{"formula": "clean GaN(10-10) apart from one Si atom occupying the nearest like top-layer site not bonded to the site", "case": "reaction H* + H* → H2(g) (recombinative desorption) at two bonded surface atoms (Ga-H and N-H), A = 1.32 nm² per surface cell", "xc": "r2SCAN+rVV10", "R(H-H) in the transition-state geometry, new bond [angstrom]": 0.94, "d(Ga–H) at the TS (bond cleaved) [angstrom]": 1.86, "d(N–H) at the TS (bond cleaved) [angstrom]": 1.55, "lower-bound estimate of the transition structure's imaginary frequency [cm⁻¹]": 1197}
{"formula": "bare Cu(110) surface", "case": "O atom (in ClMoO2; bonded to Mo, and to 2 Cu of the surface) of the adsorbed product of the step MoO2Cl2 → MoO2Cl* + Cl*, θ = 0.93 nm⁻²", "xc": "r2SCAN ΔSCF on r2SCAN+rVV10 geometries", "remark": "not checked against measurements; not fully relaxed in its magnetic state; the product may have lower forms", "BE(O 1s) + Φ(adsorbate-free surface) − BE(O 1s, O bonded to Mo in MoO2Cl2 gas) [eV]": -3.65, "O 1s BE shift, initial-state part (adsorbate-free surface WF added, reference: O bonded to Mo in gas-phase MoO2Cl2) [eV]": -0.68, "O 1s BE shift due to final-state effects, referenced to O bound to Mo in MoO2Cl2 vapor (WF of the adsorbate-free surface added to the BE) [eV]": -2.97}
{"formula": "Si(001) surface covered with Si4O5N2", "case": "Si dangling bond (backed by three Si, a centre of the Pb family) with added O near the interface, z = 0.9 Å into Si, with z = 0 at interface 1", "xc": "HISS", "remark": "one site in one model; the site was built around H, so may be tight; a lower structure may be missing; the passivant also bonds to other atoms; its rebonding leaves an atom further out short of a bond; not checked against measurements", "energy required to remove the O atom to a free neutral atom at fixed defect charge +1 [eV]": 6.83, "energy required to remove the O atom to a free neutral atom at fixed defect charge 0 [eV]": 6.43, "energy required to remove the O atom to a free neutral atom at fixed defect charge -1 [eV]": 6.48, "binding energy E_b with respect to a free O atom (E_F at the Si VBM, E_b > 0 if bound) [eV]": 6.76, "energy required to remove O as a free atom with E_F at the center of the Si bandgap [eV]": 6.43, "energy required to remove O as a free atom with E_F at the bottom of the Si conduction band [eV]": 6.47}
{"formula": "wurtzite aluminum nitride", "case": "iridium-for-aluminum substitution, charge -1, spin 3/2, about C3v symmetry, nucleus: Ir with 4 N at 2.10 to 2.14 Å, part of the defect and with the most spin", "xc": "DD-PBE0 on HSE06 geometries", "spin density integrated over the atom's Voronoi cell [electrons]": 1.942}
{"formula": "amorphous Al2O3 film with Mo(110) top and bottom electrodes and 6.2 × 10¹⁴ cm⁻² of extra oxygen", "case": "interstitial B (1.2 Å outside the electrode's outer plane; nearest its centre are B at 0.0 Å, O at 1.4 Å and Mo at 2.2 Å) in a stack", "xc": "PBEsol on r2SCAN geometries", "remark": "atoms' shifts narrowly missed their lab check; one small model of the interface; the stack has a lower, rebuilt form; includes a wider rearrangement of the stack; atoms move off their sites", "defect-induced O 1s BE shift in the initial-state approximation (one atom, 3.0 Å from the defect center) [eV]": -0.03, "defect-induced O 1s BE shift in the initial-state approximation (one atom, 3.1 Å from the defect center) [eV]": -0.47, "defect-induced chemical shift of the oxygen 1s binding energy (initial state, one atom, lower-valued of 2 environments at 3.3 Å from the defect centre) [eV]": -0.72, "initial-state ΔBE(O 1s) due to the defect (single atom, higher ΔBE of 2 site types 3.3 Å from defect center) [eV]": -0.12, "defect-induced Al 2p BE shift in the initial-state approximation (one atom, 3.4 Å from the defect center) [eV]": 0.17, "defect-induced O 1s BE shift in the initial-state approximation (one atom, 3.5 Å from the defect center) [eV]": 0.13}
{"formula": "AlCl overlayer on RuAl(110) with both Al and Ru exposed", "case": "in-plane cell area 1.01 nm²", "xc": "rev-vdW-DF2", "remark": "not checked against measurements; at best metastable in rev-vdW-DF2; a forced packing, past saturation", "average chemisorption or physisorption energy per adsorbate at 12.8 per nm², negative if bound [eV]": -2.24}
{"formula": "the reaction Si3H8* → SiH3SiH2SiH2* + H* on Si-terminated Mo3Si(110) precovered with 14.8 F per nm²", "case": "1.35 nm² cell", "xc": "RPBE//rev-vdW-DF2", "remark": "the layer has a lower arrangement that the search missed; the surface itself rearranges; counts from the reactant's rearranged layer; the top may be too high, as its layer is in a higher form than the reactant's; may include a further rebuilding of the surface; it binds differently on the clean surface", "change in transition-state energy from the clean surface, with both energies relative to the gas [eV]": 2.36}
{"formula": "Si(111), with one OH on each top Si atom", "case": "ordered monolayer of the aminosilane C14H16F17NSi (O-H* + R-SiMe2(NMe2) → O-SiMe2R* + HNMe2, R = 1H,1H,2H,2H-perfluorodecyl), 2.61 molecules per nm², 1 per cell", "xc": "rev-vdW-DF2", "remark": "not checked against measurements", "per-molecule reaction energy ΔE_r (from the uncoated surface and gaseous reactant, ΔE_r < 0 favorable) [eV]": -1.37, "grafting energy per unit area from the vapour onto the ungrafted surface (negative = favourable) [eV/nm²]": -3.6}
{"formula": "Ge–H bond of the Ge cluster GeH2(GeH3)–H oxidized by aqueous H2O2 in the presence of HF", "case": "extra explicit H2O: 3, etchant: 1 M and preassociated, oxidation: single-step", "xc": "ωB97M-V/SMD//B3LYP-D4", "remark": "this method missed its lab check; B3LYP-D4 and ωB97M-V disagree, so the saddle may be misplaced; probably too high, as this functional overestimates saddles with a long O-O bond; ωB97M-V's barriers for Ge and SiGe are far above those from measured etch rates", "overall free-energy barrier ΔG‡ (25 °C, largest climb from the reactants or any earlier minimum) [kJ mol⁻¹]": 152.0, "log10 of the reaction rate per bond in 1/s from the Eyring equation at 25 °C with the preassociated etchant complex at 1 M": -13.8}
{"formula": "attack of H2SO4 on Sn(CH3)(OH)2-OSn(OH)2CH3 (a cluster representing a tin-oxo resist) that breaks the Sn–O bond in water", "case": "explicit solvation by 3 extra waters, 1 molar etchant in preassociated form, bond from metal to entering group formed first", "xc": "LC-ωPBE-D3(BJ)/SMD//B3LYP-D4", "remark": "this method missed its lab check; includes the metal's uptake of water; the metal may hold too few waters; forms with a further bridge, which can be much lower, were left out", "Gibbs free energy of the reactant complex relative to the separated reactants at 25 °C [kJ mol⁻¹]": -63.3, "Gibbs free energy change at 25 °C from the separated reactants to transition state 1 (Sn-O bond-forming step) [kJ mol⁻¹]": -49.3}
{"formula": "monoclinic HfO2", "sg": "P21/c", "case": "C on O's site next to Nb on Hf's site, charge 0, spin 1/2, on the O site with 4 Hf at a mean 2.20 Å, about C1 symmetry, nucleus: O with 3 Hf at 2.12 to 2.26 Å and 1 Nb at 2.30 Å, 2.61 Å from the atom with the most spin", "xc": "r2SCAN on HSE06 geometries", "remark": "this charge is never the stable one; in a test radical the isotropic part was over 25% off the all-electron value", "¹⁷O A_iso [MHz]": -17.6, "electron–nuclear dipolar coupling constant T for ¹⁷O (A∥ = A_iso + 2T) [MHz]": -5.17}
{"formula": "α-cristobalite SiO2(101) with 4.9 single silanols per nm²", "case": "reaction O-H* + Ge(OMe)4 → O-Ge(OMe)3* + MeOH (first ligand exchange), 1.63 nm² cell", "xc": "r2SCAN+rVV10", "remark": "not checked against measurements", "initial-state adsorption energy ΔE_ads (negative if energetically favourable) [eV]": -1.17, "reaction energy from separated reactants to separated products [eV]": -0.77, "overall reaction energy at the most favourable site found (isolated reactants → isolated products) [eV]": -0.82, "pre-desorption reaction energy E_rxn (vs. separated reactants) [eV]": -1.36, "ΔE_des (gaseous product) [eV]": 0.59}
{"formula": "amorphous oxide of Ga and Zn in the atomic ratio 2:1", "case": "O atom (bonded to 3 Ga; to 2 Ga and 1 Zn without the defect; 3.12 Å from the defect) at an O vacancy (charge +2; the missing O was bonded to 2 Ga and 1 Zn; nearest metals Ga at 2.3 Å, Ga at 2.5 Å, Ga at 2.6 Å, Zn at 3.1 Å and Ga at 3.4 Å)", "xc": "HSE06 on r2SCAN geometries", "remark": "such values missed their lab check; a learned potential made the glass", "C_Q(¹⁷O) [MHz]": 4.04}
{"formula": "interstitial oxygen near the 4H-SiC(1-100)/SiO2 interface", "case": "0.1 Å into amorphous SiO2 from interface 2, bonded to 3 Si at charge +2 and to 2 Si at charge -2, E_F at the VBM of 4H-SiC, relative to O2 molecules", "xc": "hybrid DFT (HSE06)", "remark": "one site in one model; its rebonding leaves an atom further out short of a bond; not checked against measurements", "defect formation energy in charge state -1 [eV]": 2.11}
{"formula": "reaction Co(acac)2(g) + BH3(g) → Co(s) + BH2OC(CH3)(CHC(CH3)(O))(g) + 2 C2H4(g) + CO2(g)", "case": "acac: acetylacetonate", "xc": "RPBE//rev-vdW-DF2", "remark": "this method missed its lab check, putting depositions too far uphill", "electronic energy change of the reaction, ΔE [eV]": -1.54, "Gibbs free energy change at 200 °C for gaseous reactants and products each at 1 bar [eV]": -3.09, "Gibbs free energy change at 300 °C for gaseous reactants and products each at 1 bar [eV]": -3.40, "Gibbs free energy change at 400 °C for gaseous reactants and products each at 1 bar [eV]": -3.70}
{"formula": "ordered Hf0.5Zr0.5O2", "sg": "Pc, no. 7", "case": "tantalum-for-hafnium substitution neighboring an yttrium-for-hafnium substitution, polar orthorhombic phase, Hf and Zr in alternate (001) planes, charge 0, atom: Y with 7 O at 2.15 to 2.35 Å, part of the defect", "xc": "DFT (r2SCAN)", "QTAIM atomic charge of Y in the ground state [e]": 2.24}
{"formula": "breaking of the silicon-silicon bond in SiH2(SiH3)-SiH3 (a molecular model of silicon) by the OH⁻ ion in water", "case": "associative pathway, 4 additional explicit waters, etchant concentration 1 mol/L", "xc": "ωB97M-V/SMD//B3LYP-D4", "remark": "this method missed its lab check; the change with temperature is unreliable", "overall free-energy barrier ΔG‡ (80 °C, largest climb from the reactants or any earlier minimum) [kJ mol⁻¹]": 57.6, "log₁₀(k_TST/s⁻¹) per bond (80 °C, [etchant] = 1 M)": 4.3}
{"formula": "surface decomposition of CH3CH(CH3)N* to CH3C(CH3)N* + H* on the Al termination of NiAl(100)", "xc": "harmonic transition-state theory on RPBE//rev-vdW-DF2", "200 °C forward rate constant, log10(k/s⁻¹)": 10.5, "300 °C forward rate constant, log10(k/s⁻¹)": 10.9, "400 °C forward rate constant, log10(k/s⁻¹)": 11.2, "log10 of the reverse rate coefficient in s⁻¹ per surface site at 300 °C, for unit coverages of the reacting species": 4.8}
{"formula": "the aqueous cleavage of the Si-N bond of Si(NH2)3-NH2 (a cluster model of silicon nitride) by F⁻", "case": "6 further explicit waters, etchant at 1 mol/L, associative path", "xc": "PBE0-D3(BJ)/SMD//B3LYP-D4", "remark": "this method missed its lab check", "Gibbs free energy of the reactant complex relative to the separated reactants at 25 °C [kJ mol⁻¹]": 4.0, "Gibbs free energy change at 25 °C from the separated reactants to transition state 1 (Si-F bond-forming step) [kJ mol⁻¹]": 42.1, "free-energy difference at 25 °C (first intermediate, an adduct, minus separated reactants) [kJ mol⁻¹]": 31.1, "G(TS2) − G(separated reactants) for H transfer at 25 °C [kJ mol⁻¹]": 23.5, "G_rel of intermediate 2 (adduct, 25 °C, reference: reactants at infinite separation) [kJ mol⁻¹]": 9.1, "ΔG(separated reactants → Si-N cleavage TS3) at 25 °C [kJ mol⁻¹]": 32.3}
{"formula": "bixbyite indium oxide", "case": "calcium-for-indium substitution, 6-fold O-coordinated In site, mean distance 2.18 Å, total magnetic moment 1 μB for q = 0 and 0 μB for q = -1", "xc": "DD-r2SCAN", "remark": "the same atoms are lower as another defect; such barriers missed their lab check, and real ones can be far lower", "classical barrier to electron trapping by the defect in charge state 0, from configuration-coordinate curves [eV]": 0.17}
{"formula": "wurtzite GaN", "sg": "P63mc", "case": "P on N's site next to a vacancy of Ga, net spin 1 μB at charge 0 and 0 μB at charge -1", "xc": "DFT (r2SCAN)", "remark": "the same atoms are lower as another defect; it has rearranged away from the named sites; one charge would lose its carrier to a band; such values missed their lab check", "relaxation energy in charge state 0, from the equilibrium geometry of charge state -1 [eV]": 1.93}
{"formula": "pristine Ir(111)", "case": "band of the C-C stretch of CH3 bonded to C (one mode per cell) at the reacting site before the step Et* + H* → C2H6 (earlier: C2H6 dissociates at a bond to H), in-plane cell area of 1.0 nm²", "xc": "rev-vdW-DF2", "mean length of the bonds involved in the stretch [angstrom]": 1.516}
{"formula": "the aqueous cleavage of the Si-H bond of Si(SiH3)F2-H (a cluster model of silicon) by HF2⁻ with NH4⁺", "case": "3 further explicit waters, etchant at 1 mol/L, its parts already together, associative path", "xc": "PBE0-D3(BJ)/SMD//B3LYP-D4", "remark": "this method missed its lab check; the change with temperature is unreliable", "log10 of the reaction rate per bond in 1/s from the Eyring equation at 80 °C with the preassociated etchant complex at 1 M": 5.9}
{"formula": "amorphous Ta2O5 with 4.7 OH per nm²", "case": "surface O atom (bonded to 2 H and Ta; donating an H bond to Cl; 2.0 Å below the adsorbate-free surface's top heavy atom) beside the adsorbed product of the step O-H* + TaCl5 → O-TaCl4* + HCl, coverage 0.79 per nm²", "xc": "HSE06 ΔSCF on r2SCAN+rVV10 geometries", "remark": "its lab check passed, but had no case like this; one small patch, and a learned potential made the glass; the surface is metastable, as it has a lower form; the product may have lower forms", "binding energy E_b of the oxygen 1s level with respect to the vacuum level of the surface without adsorbates (calibrated to one measured line) [eV]": 538.64, "O 1s binding energy shift relative to the substrate peak [eV]": 3.32}
{"formula": "vacancy-compensated monoclinic P21/c HfO2 (6.25 cation% La, 1.56% of O sites vacant) with the dopants in successively filled adjacent cation layers perpendicular to [010] of the polar phase", "case": "fully relaxed Hf30La2O63 supercell", "xc": "DFT (r2SCAN)", "remark": "not checked against measurements", "shortest pseudocubic lattice parameter [angstrom]": 5.141, "intermediate pseudo-cubic cell parameter [angstrom]": 5.218, "longest pseudocubic axis [angstrom]": 5.308}
{"formula": "the reaction N2H4* → 2 NH2* on Mo(321) precovered with 1.8 acac per nm²", "case": "1.67 nm² cell, acac: acetylacetonate", "xc": "optB88-vdW//rev-vdW-DF2", "remark": "the same calculation in rev-vdW-DF2 missed its lab check on clean surfaces' barriers; the layer has a lower arrangement that the search missed; the clean surface's cell may differ in width", "change in transition-state energy from the clean surface, with both energies relative to the gas [eV]": 0.09}
{"formula": "Ta in place of one Si atom 5.4 Å below the Sc-terminated ScSi(010) surface", "case": "axes c < a < b", "xc": "BEEF-vdW on rescaled rev-vdW-DF2 geometries", "remark": "the same calculation in rev-vdW-DF2 missed its lab check on pure metals; run without spin, though it may be magnetic", "E_sub (Ta replacing Si, solid Ta and Si as references) [eV]": 3.87}
{"formula": "Zn_4 on ML 1T-HfS2", "case": "most stable cluster geometry obtained, surface reaction not included", "xc": "HSE06+D3(BJ)//r2SCAN+rVV10", "remark": "the same calculation in r2SCAN+rVV10 missed its lab check; the program warned about an electronic state", "E_b/n relative to isolated adatoms (positive = attractive) [eV]": 0.32, "E_bind per atom, free-atom reference (positive = stable) [eV]": 0.69, "energy to split into supported clusters of 2 and 2 atoms [eV]": 1.44}
{"formula": "Cl_O in amorphous In-Ga-Zn-O (In:Ga:Zn = 1:1:4)", "xc": "DD-PBE0", "remark": "a learned potential made the glass; not checked against measurements; the sites that gave a value needn't be typical", "standard deviation over sites of the Fermi level, counted upwards from the conduction band minimum, at which the ion takes two electrons and parts into a neutral O vacancy and a distant ion (charge +1) [eV]": 0.19}
{"formula": "hafnium diboride", "sg": "P6/mmm, no. 191", "case": "Co_i migration", "xc": "optB86b-vdW on r2SCAN geometries", "remark": "not checked against measurements", "migration barrier within the (001) plane [eV]": 1.68, "barrier to long-range 3D migration [eV]": 2.12, "energy cost of the true interstitial over the most stable form, where it replaces a host atom on its site [eV]": 1.40, "migration barrier for purely interstitial diffusion, without occupying a host lattice site [eV]": 0.28}
{"formula": "gaseous Pt(OH)(dmap)", "case": "name: (1-dimethylamino-2-propoxo)(hydroxo)platinum", "xc": "B2GP-PLYP-D3(BJ)//ωB97X-D3(BJ)", "E(triplet) − E(singlet) [eV]": 0.53}
{"formula": "platinum dialuminide", "sg": "Fm-3m, no. 225", "case": "vacancy-assisted chromium migration, substitutional on the Al site, paired with V_Al", "xc": "optB86b-vdW on r2SCAN geometries", "remark": "the same calculation in r2SCAN missed its lab check", "E_a for diffusion at constant c_v [eV]": 0.92}